Compound & Case & Method & Result \\
\hline
single Sb-for-Co substitution in the surface plane of CoSi$_2$(110) with mixed Co/Si termination & Sb shifts off the site during geometry optimization & rev-vdW-DF2 & Sb height above the topmost atoms of the clean surface 0.88 angstrom; off-site relaxation distance of antimony 0.88 angstrom; distance between Sb and the closest Si atom 2.78 angstrom; Bader charge on Sb -0.04 e; maximum atomic displacement d$_{max}$ in the host 0.40 angstrom \\
Sb substituting for one Si atom in the outermost layer of the Mo/Si-terminated tetragonal MoSi$_2$(110) surface & Sb shifts off the site during geometry optimization & rev-vdW-DF2 & Sb height above the topmost atoms of the clean surface 1.28 angstrom; off-site relaxation distance of antimony 1.28 angstrom; distance between Sb and the closest Si atom 2.87 angstrom; distance between Sb and the closest Mo atom 2.94 angstrom; Bader charge on Sb -0.10 e; maximum atomic displacement d$_{max}$ in the host 0.06 angstrom \\